Simulation summary

When dissociative electron capture by gaseous (SiH<sub>3</sub>)<sub>2</sub>O to give SiH<sub>2</sub>(OSiH<sub>3</sub>) + H⁻ is calculated with PBE0-D3(BJ)//ωB97X-D3(BJ) (remark: not checked against measurements), the thermodynamic threshold (T = 0 K) is 3.15 eV.
When the gas-phase dissociative electron attachment e⁻ + Ga(allyl)2 → Ga(allyl)⁻ (rearranged) + allyl is calculated with ωB97M-V//ωB97X-D3(BJ) (remark: not checked against measurements), the thermodynamic threshold (T = 0 K) is 0.61 eV.